{"formula": "jadeite (NaAlSi2O6)", "sg": "C2/c", "case": "(100) surface, ending in half a plane of NaAl over O, from the bulk band edges", "xc": "HSE06 hybrid DFT", "electron affinity [eV]": -1.05}